Formula & Space group & Functional & Result \\
\hline
Ag2Cr2AsS6 & C2/m, monoclinic & HSE & theoretical minimum direct band gap 1.20 eV \\
hexagonal perovskite Ba5Ta4O15 & - & r²SCAN shifted to the HSE06 gap & ordinary index no at 589 nm (E ⊥ c) 2.14; refractive index for 589 nm light polarised parallel to the c-axis 2.05 \\
Zr2PdZn3 & Fmmm & r²SCAN & unscreened plasma frequency 4.25 eV; rms band velocity at the Fermi level 4.76 ×10⁵ m/s; electrical resistivity times electron MFP 13.4 ×10⁻¹⁶ Ω m²; lowest free-carrier plasma energy 2.48 eV; maximum plasma frequency 6.42 eV; product of resistivity and electron mean free path along the most favourable axis 6.15 ×10⁻¹⁶ Ω m² \\
InAlSe2 & C2/c & r²SCAN+rVV10 & magnitude of e²qQ/h at the Al site 1.95 MHz; highest zero-field quadrupole resonance frequency of the Al nuclei 0.585 MHz; electric field gradient Vzz at Se -7.48 ×10²¹ V/m²; Se quadrupolar asymmetry parameter ηQ 0.69 \\
C8H12FeN2O4S & Pmc21, orthorhombic & r²SCAN+rVV10 & electric field gradient Vzz at N -6.95 ×10²¹ V/m²; N quadrupolar asymmetry parameter ηQ 0.33; magnitude of e²qQ/h at the N site 3.44 MHz; highest zero-field quadrupole resonance frequency of the N nuclei 2.86 MHz; electric field gradient Vzz at Fe 18.4 ×10²¹ V/m²; Fe quadrupolar asymmetry parameter ηQ 0.08 \\
BaRhBi & C2/m, monoclinic & r²SCAN+rVV10 & V/N 29.5 A^3/atom \\
CaLaBi & I4/mmm, tetragonal & r²SCAN+rVV10 & lanthanum 5d occupation number per atom 2.4; barycentre of the filled part of the La 5d band referenced to the Fermi energy -1.48 eV; lanthanum 4f occupation number per atom 0.2; barycentre of the filled part of the La 4f band referenced to the Fermi energy -1.10 eV; bismuth 6s occupation number per atom 1.7; barycentre of the filled part of the Bi 6s band referenced to the Fermi energy -10.87 eV \\
Y4Mg3Rh2 & P2/m, monoclinic & r²SCAN & bare conduction-electron plasma energy Ep 3.14 eV; minimum unscreened ħω_p over polarizations 2.84 eV; lowest plasmon energy 12.05 eV; quasi-static Q_LSPR (−ε1/ε2) at 633 nm 0.34; opaque-surface solar absorptance α_sol 40 %; visible light transmission (VLT) through a 10 nm film 31 % \\
Sr2Ga7Al & P-4m2, tetragonal & r²SCAN & shear modulus 32.2 GPa; modulus of elasticity 81.8 GPa; lateral contraction ratio ν 0.27; crystallographic density Dx 5.47 g cm⁻³; K 58.5 GPa; elastic anisotropy index Aᵁ 0.27 \\
BiTiS2 & R-3m, rhombohedral & r²SCAN & N_6s(EF) of Bi in states/(eV·Bi atom) 0.029; N_6p(EF) of Bi in states/(eV·Bi atom) 0.52; N_3d(EF) of Ti in states/(eV·Ti atom) 1.31; N_3p(EF) of S in states/(eV·S atom) 0.11 \\
Ag8Zn2Sn & P2/m, monoclinic & r²SCAN & Im ε_inter at ħω = 3 eV 7.4; Im ε_inter at ħω = 5 eV 3.3 \\
LaNi2Si2N & I4/mmm, tetragonal & r²SCAN & E_form -0.97 eV per atom \\